DFT results

We ran HSE06 on a germanium vacancy (V_Ge) in the vicinity of the Ge(001)-HfO2 interface (Ge region, 3.2 Å from its upper (001) boundary with HfO2 (interface no. 1), 4 Ge in the site's first coordination shell) (remark: one site in one model; this method missed its lab check) and found that its A_iso(73Ge) of the atom with the highest spin population, q = +1 is -187.5 MHz.